DFT results

Q: What does r2SCAN give for the (1 0 0) Mg4 Ni1 Pt3 surface (I4/mmm) (Mg4 Ni1 Pt3-terminated, with Mg4 Ni1 Pt3 beneath)?
A: The direction-averaged surface stress (tensile positive) is 1.9 N/m.

Task: estimate the r2SCAN+rVV10 result for the (100) surface of Ba3Zn2P4 (C2/m) (ending in P over Zn).
Answer: direction-averaged surface stress (tensile positive) 1.2 N/m

Q: What does r2SCAN give for the (001) surface of ScGeO (P4/nmm) (ending in half a plane of Ge over Sc)?
A: The direction-averaged surface stress (tensile positive) is -1.0 N/m.

Task: estimate the r2SCAN result for the (101) surface of BaSrTi2O6 (P4/mmm) (ending in half a plane of BaO over TiO2).
Answer: direction-averaged surface stress (tensile positive) 0.3 N/m

Q: What does r2SCAN+rVV10 give for the (0 0 1) Ba2 Ga1 Ge1 N1 surface (P21/m) (Ba-terminated, with Ge beneath)?
A: The direction-averaged surface stress (tensile positive) is 0.6 N/m.

Task: estimate the r2SCAN result for the (0 1 0) Al2 Ni1 Sc1 surface (Cmcm) (Sc-terminated, with 2 Al beneath).
Answer: direction-averaged surface stress (tensile positive) 0.1 N/m

Q: What does r2SCAN give for the (103) surface of PrMn2Si2 (I4/mmm) (ending in Mn over Si)?
A: The direction-averaged surface stress (tensile positive) is 0.6 N/m.

Q: What does r2SCAN give for the (103) surface of PrRu2P2 (I4/mmm) (ending in Ru over P)?
A: The direction-averaged surface stress (tensile positive) is 1.6 N/m.

Q: What does r2SCAN give for the (100) surface of Ta4SiC2 (Cmcm) (ending in Ta4SiC2 over Ta4SiC2)?
A: The direction-averaged surface stress (tensile positive) is 2.5 N/m.

Task: estimate the r2SCAN+rVV10 result for the (0 1 0) ordered Hg0.25Zn0.75Se surface (Pmn21) (HgZnSe-terminated, with Se beneath).
Answer: direction-averaged surface stress (tensile positive) 0.3 N/m

Task: estimate the r2SCAN result for the (1 1 0) C15 TaCr2 surface (terminated by a half layer of Cr, with TaCr beneath).
Answer: direction-averaged surface stress (tensile positive) 3.9 N/m

Task: estimate the r2SCAN+rVV10 result for the (10-10) Ag3 Bi1 Te3 surface (R-3) (Ag3 Bi1 Te3-terminated, with Ag3 Bi1 Te3 beneath).
Answer: direction-averaged surface stress (tensile positive) 0.2 N/m

Task: estimate the r2SCAN result for the (0 1 0) Au1 In2 Na1 surface (Cmcm) (Na-terminated, with 2 In beneath).
Answer: direction-averaged surface stress (tensile positive) 0.0 N/m

Task: estimate the r2SCAN result for the (110) surface of Sr2CuF6 (Cmce) (ending in half a plane of F over Sr).
Answer: direction-averaged surface stress (tensile positive) 0.5 N/m

Task: estimate the r2SCAN result for the (110) surface of L12 LaSn3 (Pm-3m) (ending in half a plane of Sn over LaSn).
Answer: direction-averaged surface stress (tensile positive) 0.5 N/m

Task: estimate the r2SCAN result for the (0 1 0) Ge3 Ho3 Ru2 surface (Cmcm) (terminated by 2 Ho, with 2 Ge beneath).
Answer: direction-averaged surface stress (tensile positive) 0.8 N/m

Task: estimate the r2SCAN result for the (0 0 1) Ho1 Zn3 surface (Pnma) (Ho-terminated, with Zn beneath).
Answer: direction-averaged surface stress (tensile positive) 0.5 N/m

Q: What does r2SCAN give for the (111) surface of B2 TiCo (Pm-3m) (ending in half a plane of Ti over Co)?
A: The direction-averaged surface stress (tensile positive) is 2.3 N/m.

Q: What does r2SCAN+rVV10 give for the (11-20) ordered Mg0.2Cd0.8Te surface (R3m) (MgCd4Te5-terminated, with MgCd4Te5 beneath)?
A: The direction-averaged surface stress (tensile positive) is 0.3 N/m.

Task: estimate the r2SCAN result for the (01-1) surface of Cu2WO4 (P-1) (ending in half a plane of Cu over O).
Answer: direction-averaged surface stress (tensile positive) -1.3 N/m

Q: What does r2SCAN give for the (0 0 1) Co1 Dy2 Ge2 surface (C2/m) (Dy-terminated, with Ge beneath)?
A: The direction-averaged surface stress (tensile positive) is 2.1 N/m.

Task: estimate the r2SCAN result for the (1 0 -1) O6 Rh1 Sr2 Y1 surface (P21/c) (O-terminated, with O and O beneath).
Answer: direction-averaged surface stress (tensile positive) -0.6 N/m

Task: estimate the r2SCAN result for the (1 1 0) ordered Zr0.125Ti0.875N surface (Fm-3m) (terminated by a half layer of Ti4N4, with ZrTi3N4 beneath).
Answer: direction-averaged surface stress (tensile positive) 0.0 N/m

Q: What does r2SCAN+rVV10 give for the (40-1) surface of SbTe2Se6 (C2/m) (ending in Se over Te, Se, Se and Sb)?
A: The direction-averaged surface stress (tensile positive) is -0.2 N/m.

Q: What does r2SCAN+rVV10 give for the (010) surface of Cd3SeS2 (Fdd2) (ending in Cd2SeS over Cd)?
A: The direction-averaged surface stress (tensile positive) is 0.3 N/m.

Q: What does r2SCAN give for the (100) surface of EuPdH3 (Pm-3m) (ending in half a plane of PdH2 over EuH)?
A: The direction-averaged surface stress (tensile positive) is 0.4 N/m.

Task: estimate the r2SCAN result for the (103) surface of Mg4In2N (I41/amd) (ending in Mg (out of Mg2In) over MgIn (out of Mg2In) and Mg2InN).
Answer: direction-averaged surface stress (tensile positive) 0.8 N/m

Q: What does r2SCAN give for the (2 0 1) In1 Pt2 Pu2 surface (P4/mbm) (Pt-terminated, with Pu beneath)?
A: The direction-averaged surface stress (tensile positive) is 0.7 N/m.

Q: What does r2SCAN give for the (001) surface of Li2Tm3Ge3 (Cmcm) (ending in Ge over Li)?
A: The direction-averaged surface stress (tensile positive) is 0.8 N/m.

Q: What does r2SCAN give for the (1 0 0) Ir1 O5 Y1 surface (C2/c) (O-terminated, with O and YIrO beneath)?
A: The direction-averaged surface stress (tensile positive) is 0.0 N/m.

Task: estimate the r2SCAN result for the (1 0 1) Nd1 P2 Rh2 surface (P4/nmm) (terminated by a half layer of Nd, with RhP beneath).
Answer: direction-averaged surface stress (tensile positive) 1.9 N/m

Q: What does r2SCAN give for the (001) surface of orthorhombic MnP (Pnma) (ending in P over Mn)?
A: The direction-averaged surface stress (tensile positive) is -1.4 N/m.